First-principles data

Crystal  Space group  Theory  Mean nearest-neighbour (NN) distance of iodine for a coordination number of 3 [Å]
WAsI  Pm, monoclinic  r²SCAN+D3(BJ)  2.770